DFT results

| crystal | space group | method | site moments (Pu) [μB] |
|---|---|---|---|
| Cl5 Na1 Pu1 | C2/c, No. 15 | r2SCAN+U | 3.89 |